Calculated properties

According to HSE06+D3(BJ), an isolated sheet of monoclinic ordered WS1.5Te0.5 (space group No. 12) (1 layer thick) has a theoretical VBM–CBM gap of 2.1 eV.
According to HSE, an Al substitutional on B (9-fold site) in monoclinic barium palladium boride Ba2Pd5B4 (space group No. 12) (1 of 12 replaced) (remark: doubtful: it includes the strain energy of another functional's geometry) has a substitutional energy of 0.8 eV.
According to PET-OMAD-S (machine-learned potential), rhombohedral SnGe4S2Te3 (space group No. 160) has a lowest optical-branch frequency at the BZ center (negative for an imaginary mode) of 36.89 cm⁻¹.
At the r²SCAN level, a Cs substitutional on Rb in elpasolite Rb2NaCrF6 (1 of 6 replaced) shows a M_tot per cell of 9 μ_B and a largest atomic spin magnetic moment of 2.550 μ_B.
At the HSE level, orthorhombic Pt-Cu compound Pt2Cu (001) (space group No. 63) (7.7 Å thick film) shows a theoretical VBM–CBM gap of 0.0 eV.
At the r²SCAN level, Ca2Mg3Ag (space group P63/mmc) shows a density of electronic states g(E) within roughly 0.4 eV on either side of the Fermi level of 0.584 states/eV per atom.
At the SG4 level, monoclinic Ca-Sc-Zn compound CaSc2Zn9 (100) (space group No. 12) (8.5 Å thick film) shows an E_vac − EF of 3.8 eV.
At the HISS level, cubic manganese titanium fluoride MnTiF6 (001) (space group No. 225) (7.9 Å thick film) shows an ionization potential (IP) of 9.6 eV.
According to SevenNet-0 (machine-learned potential), tetragonal lanthanum copper iridium germanide LaCuIrGe2 (space group No. 119) (remark: without LO-TO splitting) has a top zone-centre optical mode of 201 cm⁻¹.
At the optPBE-vdW level, tetragonal vanadium nickel silicide VNi2Si3 (space group No. 115) shows a theoretical VBM–CBM gap of 0.0 eV.
According to HSE, hexagonal Hf-Ir-Au-Al compound Hf3IrAu2Al3 (10-10) (space group No. 189) (11.6 Å thick film) has an E_vac − EF of 3.7 eV.
At the PET-OMAD-S (machine-learned potential) level, Pd2AuTe6 (space group P-31m) shows an enthalpy of formation of -0.3 eV per atom.